{"compound": "copper (111) (clean starting surface, added bromine coverage 1.5 nm⁻²)", "system": "recoil ejection of CuBr from the surface, kick along the outward normal to the group CuBr as a whole with ligands that it shared with its neighbours, which has 9 Cu-Cu and 2 Br-Cu bonds to the surface and whose Cu lies 2.02 Å below the highest atom, 0.66 nm² cell at 0 K, one trajectory after a recoil of 5.29 eV", "method": "r2SCAN molecular dynamics", "CuBr kinetic energy perpendicular to the surface at 217.18 fs [eV]": 0.50, "CuBr kinetic energy perpendicular to the surface at 282.95 fs [eV]": 0.30}